Simulation summary

Ta3RhCo8 (space group P2/m, No. 10), substitutional titanium impurity at the tantalum site (TiTa) (next to 10 Co and 2 Rh), site fraction 1/6; DFT-PBEsol; density of states within about 0.4 eV of the Fermi level: 1.089 states/eV per atom
AlB2-type HfB2 (space group P6/mmm, No. 191), substitutional cadmium impurity at the hafnium site (CdHf), site fraction 1/8; DFT-r2SCAN; density of states within about 0.4 eV of the Fermi level: 0.120 states/eV per atom